Simulation summary

Y2ZrAs3 in I4/mmm / DFT-r2SCAN / density of electronic states g(E) within roughly 0.2 eV on either side of the Fermi level 0.280 states/eV per atom / Hill-averaged shear modulus GH 63.73 GPa / E_VRH 156.1 GPa / stiffness matrix element C11 173.1 GPa / stiffness matrix element C12 81.10 GPa / stiffness matrix element C13 28.57 GPa
LaCuAl in P-62m / DFT-r2SCAN / density of electronic states g(E) within roughly 0.2 eV on either side of the Fermi level 0.547 states/eV per atom
Si₃C in Pmn2₁ / MS-B86bl / density of electronic states g(E) within roughly 0.2 eV on either side of the Fermi level 0.065 states/eV per atom
PtAl₅ in C2/m / optB86b-vdW / density of electronic states g(E) within roughly 0.2 eV on either side of the Fermi level 0.335 states/eV per atom